An inhibitor layer of trimethoxy(propyl)silane (bound by Si(nPr)(OMe)3 → SiC6H15O3* + ½ H2) on clean (111) surface of copper (cell footprint 1.48 nm²) was studied in rev-vdW-DF2//r2SCAN+rVV10 (remark: r2SCAN+rVV10 missed its lab check on layers' densities and losses; the full layer is bonded otherwise than a lone molecule; the full layer is unfavourable at 200 °C and 100 Pa; this layer may not form), where its reaction energy per added molecule (from 1.3 to 2 per nm²) equals 0.21 eV and its reaction energy per added molecule (from 2 to 2.7 per nm²) equals 1.71 eV.
An inhibitor layer of trimethoxy(phenyl)silane (bound by SiPh(OMe)3 + H* → SiC8H11O2* + CH4O) on a-SiO2 (4.1 OH/nm²) (cell footprint 1.45 nm²) was studied in rev-vdW-DF2//r2SCAN+rVV10 (remark: r2SCAN+rVV10 missed its lab check on layers' densities and losses; one patch of a glass that a learned potential made; the slab has a lower form; this layer may not form), where its reaction energy per added molecule (from 0 to 0.7 per nm²) equals -0.93 eV, its reaction energy per added molecule (from 0.7 to 1.4 per nm²) equals -0.55 eV, its reaction energy per added molecule (from 1.4 to 2.1 per nm²) equals -0.57 eV and its reaction energy per added molecule (from 2.1 to 2.8 per nm²) equals -0.01 eV.
Within optB88-vdW on rev-vdW-DF2 geometries, an ordered monolayer of the carboxylic acid C13H23F3O2 (R-COOH → RCOO* + H*, R = 12,12,12-trifluorododecyl, H* on a surface anion) on clean monoclinic HfO2(-111) (remark: not checked against measurements; a small difference, which magnifies errors) is found to have a reaction energy per added molecule (on going from 2.29 to 4.58 per nm², negative if favourable) of -2.7 eV.
Within ωB97M-V//r2SCAN+rVV10, an inhibitor layer of hexamethyldisilazane (bound by SiMe3(NHSiMe3) + H* → SiC3H9* + SiC3H11N) on a-Al2O3 (7.2 OH/nm²) (cell footprint 1.11 nm²) (remark: r2SCAN+rVV10 missed its lab check on layers' densities and losses; one patch of a glass that a learned potential made; the slab has a lower form; this layer may not form) is found to have a reaction energy per added molecule (from 0 to 0.9 per nm²) of -0.92 eV, a reaction energy per added molecule (from 0.9 to 1.8 per nm²) of -0.99 eV, a reaction energy per added molecule (from 1.8 to 2.7 per nm²) of -0.88 eV and a reaction energy per added molecule (from 2.7 to 3.6 per nm²) of -0.24 eV.
An ordered monolayer of the phosphonic acid C11H25O3P (R-PO(OH)2 → RPO3H* + ½ H2, R = undecyl) on unmodified TiN (100) surface was studied in BEEF-vdW on rev-vdW-DF2 geometries (remark: not checked against measurements; a small difference, which magnifies errors), where its reaction energy per added molecule (on going from 3.20 to 3.74 per nm², negative if favourable) equals -3.0 eV and its reaction energy per added molecule (on going from 3.74 to 4.48 per nm², negative if favourable) equals -3.5 eV.
An ordered monolayer of the thiol C12H23F3S (R-SH → RS* + ½ H2, R = 12,12,12-trifluorododecyl) on bare W(110) was studied in rev-vdW-DF2 (remark: not checked against measurements; a small difference, which magnifies errors), where its reaction energy per added molecule (on going from 3.54 to 4.04 per nm², negative if favourable) equals -3.3 eV and its reaction energy per added molecule (on going from 4.04 to 4.72 per nm², negative if favourable) equals -3.2 eV.